First-principles data

At the PET-OMat-S (machine-learned potential) level, ScAl$_{3}$As$_{4}$S$_{16}$ in I$\bar{4}$, no. 82 (remark: doubtful: the cell is unstable against strain in DFT) shows a Hill shear modulus of 9.08 GPa, a polycrystalline Young's modulus (Hill) of 23.00 GPa, a second-order elastic constant C$_{11}$ of 22.94 GPa, a second-order elastic constant C$_{12}$ of 8.96 GPa, a second-order elastic constant C$_{13}$ of 15.34 GPa and a second-order elastic constant C$_{33}$ of 26.88 GPa. At the HSE12s level, a (100) slab of HfTi$_{2}$Si$_{2}$ (hafnium titanium silicide) in P4/mbm, no. 127 (t$_{film}$ = 10.3 Å) shows an average DOS within approximately ±0.2 eV of the Fermi level of 0.655 states/eV per atom. According to r²SCAN+rVV10, a sheet of InCrS3 in Cmc21 (1 layer) has an energy of cleavage of 0.35 J/m2. According to DFT-PBEsol, the Zr-Au-Zn-Hg compound Zr$_{8}$Au$_{4}$ZnHg$_{3}$ in Immm, no. 71 has an average DOS within approximately ±0.4 eV of the Fermi level of 0.936 states/eV per atom and an enthalpy of mixing ΔH$_{mix}$ from the I4/mmm end members Zr$_{2}$AuZn and Zr$_{2}$AuHg of 1.367 meV per atom. At the DFT (LDA) level, neutral $\mathrm{Sb_{Rh}}$ (site 2 of 2) in Rh$_{2}$Sb (rhodium antimonide) in Pnma, no. 62 (supercell size: 24 atoms, chemical potential limit: Rh-rich) (remark: doubtful: it includes the strain energy of another functional's geometry) shows a ΔE$_{f}$ of 3.18 eV. At the PET-OMat-S (machine-learned potential) level, a (001) slab of Pt-Ni-Ga compound Pt$_{2}$Ni$_{5}$Ga$_{2}$ in C2/m, no. 12 (t$_{film}$ = 11.0 Å) shows a surface formation energy of 1.53 J/m2. According to hybrid DFT (HSE06), As substituting for Te (site 2 of 2) in BaSrTe2 in R3m (1 in 14) has a substitution energy E$_{sub}$ of 2.71 eV. At the PET-OMat-S+D3(BJ) (machine-learned potential) level, B substituting for Ge (site 2 of 2) in SnGe3O8 in C2 (1 in 6) shows a substitution energy E$_{sub}$ of 0.45 eV.